Simulation summary

At the r2SCAN+rVV10 level, La4CTe2S in P2/m shows a heat of formation of -1.6 eV per atom.